First-principles data

gaseous TaF5(NMe3), name: pentafluoro(trimethylamine)tantalum / ωB97M-V without VV10//ωB97X-D3(BJ) / permanent electric dipole moment 5.54 D
Si0.5Ge0.5(100)-(2×1), with one H on each dimer atom, reaction Si-H* + AlMe2(OiPr) → Si-AlMe(OiPr)* + CH4 (ligand exchange on a hydrogen-ended surface), 1.22 nm² cell / transition-state theory on rev-vdW-DF2//r²SCAN+rVV10 (remark: not checked against measurements; one random arrangement of the alloy) / base-10 logarithm of the rate constant (s⁻¹) at 100 °C, with the adsorbed state as the initial state -1.9 / base-10 logarithm of the rate constant (s⁻¹) at 200 °C, with the adsorbed state as the initial state 1.1 / base-10 logarithm of the rate constant (s⁻¹) at 300 °C, with the adsorbed state as the initial state 3.1 / base-10 logarithm of the rate constant (s⁻¹) at 400 °C, with the adsorbed state as the initial state 4.6
Mo(110) with half a monolayer of O adsorbed at three-fold hollows in a (2×1) pattern, C atom (in C8H8O2Ru; bonded to H, 2 C and Ru; one of 2 alike) of reacted tricarbonyl(1,3-cyclohexadiene)ruthenium (split into C8H8O2Ru (on Mo and O) and CO (on Mo)), adsorbate coverage of 0.89 per nm² / r²SCAN ΔSCF on r²SCAN+rVV10 geometries (remark: not checked against measurements; other products may be lower) / core-level C 1s binding-energy shift (relative to C bonded to H, 2 C and Ru in gaseous Ru(chd)(CO)3, 1.41, 1.43 and 2.19 Å from its heavy neighbours, after adding the adsorbate-free surface's work function) -2.12 eV / initial-state part of the C 1s shift (relative to C bonded to H, 2 C and Ru in gaseous Ru(chd)(CO)3, 1.41, 1.43 and 2.19 Å from its heavy neighbours, after adding the adsorbate-free surface's work function) 0.18 eV / final-state (screening) part of the C 1s shift (relative to C bonded to H, 2 C and Ru in gaseous Ru(chd)(CO)3, 1.41, 1.43 and 2.19 Å from its heavy neighbours, after adding the adsorbate-free surface's work function) -2.30 eV
bare (0001) face of ruthenium, reaction RuO4 → RuO3* + O* at a full inhibitor layer of (dimethylamino)trimethylsilane (bound by SiMe3(NMe2) → SiC5H14N* + ½ H2; 1.9 per nm²), 1.57 nm² slab cell, gas phase at 10 Pa / transition-state theory on optB88-vdW//r²SCAN+rVV10 (remark: not checked against measurements; from a constrained structure, not a true saddle; its electronic state is in doubt; the inhibitors move aside, over an unknown barrier; with estimated vibrations) / log10 of the reverse rate constant in s⁻¹ at 250 °C 10.7
fragmentation of a free Rh(NO) molecule into Rh⁺ + NO⁻ by inelastic electron scattering / CCSD(T)//ωB97X-D3(BJ) (remark: not checked against measurements; some of this molecule's thresholds have a large triples correction; an atom's spin-orbit lowering may be too small) / thermochemical reaction threshold ΔE(0 K) 10.22 eV
amorphous In-Ga-Zn oxide (In:Ga:Zn = 2:1:3), O atom (bonded to 2 In and 1 Zn; 3.09 Å from the defect) at interstitial H (charge -1; as H on metal; nearest metals Zn at 1.6 Å, Zn at 1.9 Å, Zn at 2.1 Å, Zn at 2.3 Å and Zn at 3.0 Å) / r2SCAN meta-GGA (remark: not checked against measurements; a learned potential made the glass; usually not the lowest form at this charge; without the cell's charged background, about 0.2 eV higher per unit of positive charge; with the core hole its sign may differ) / initial-state O 1s core-level shift (CLS) from the mean O binding energy in the defect-free film -0.91 eV / initial-state O 1s core-level binding energy shift relative to the same atom in the defect-free structure -0.04 eV
unsupported 3-cation-layer slab model of the (112̄0) surface of α-Al₂O₃ (corundum, R3̄c), clean slab, indexed to a 4.8 × 4.8 × 13.0 Å bulk cell / one-shot HSE06 on r²SCAN+rVV10 orbitals and geometries (remark: not checked against measurements; it may have no barrier to the lower form; only metastable; the k-mesh can miss a band edge) / E_vac − E_CBM(bulk) averaged over both faces 1.60 eV
amorphous HfO2 with 6.7 OH per nm², tetrakis(dimethylamido)hafnium adsorbed on a full inhibitor layer of ethanethiol (bound by EtSH + OH* → C2H5S* + H2O; 3.3 per nm²), less one molecule per cell,, 1.19 nm² cell / HSE06-D3(BJ)//r²SCAN+rVV10 (remark: not checked against measurements; one patch of a glass that a learned potential made) / molecular E_ads, negative for exothermic adsorption -1.46 eV
dissociative attachment process e + PH₂Br → Br + PH₂⁻ in the gas phase / ωB97M-V//ωB97X-D3(BJ) (remark: not checked against measurements) / thermochemical reaction threshold ΔE(0 K) 1.48 eV
(101) surface of α-cristobalite SiO₂ with a single-silanol density of 4.9 nm⁻², N atom (in a molecule with no bond to the surface; bonded to H and 2 C; donating an H bond to O) of intact adsorbed imidazole, adsorbate coverage of 0.61 per nm² / HSE06 ΔSCF on r²SCAN+rVV10 geometries (remark: not checked against measurements) / core-level N 1s binding-energy shift (relative to N bonded to H and 2 C in gaseous imidazole) -0.48 eV
gas-phase dissociation MoCpH(CO)2⁺ → MoCp(CO)2 + H⁺ / ωB97M-V//ωB97X-D3(BJ) (remark: not checked against measurements) / ΔE of dissociation at 0 K 9.13 eV
BCl₃ + SiH(CH₃)₃ → BHCl₂ + SiCl(CH₃)₃ (gas-phase ligand exchange) / transition-state theory with Eckart tunneling on ωB97M-V//ωB97X-D3(BJ) (remark: not checked against measurements) / log10 k at 100 °C (high-pressure limit, k in cm³ molecule⁻¹ s⁻¹) -22.7 / log10 k at 200 °C (high-pressure limit, k in cm³ molecule⁻¹ s⁻¹) -20.9 / log10 k at 300 °C (high-pressure limit, k in cm³ molecule⁻¹ s⁻¹) -19.7 / log10 k at 400 °C (high-pressure limit, k in cm³ molecule⁻¹ s⁻¹) -18.8